{"compound": "In_n cluster (n = 2) on silylated α-cristobalite SiO₂(101) (OSiMe3 coverage 2.4 nm⁻², OH coverage 2.4 nm⁻²)", "system": "adsorption only, no surface reaction", "method": "rev-vdW-DF2", "remark": "the same calculation in r2SCAN+rVV10 missed its lab check; may include a change of the surface itself; an atom lies within the surface; the flat form isn't level", "flat-lying to heaped or upright conversion energy [eV]": 0.02}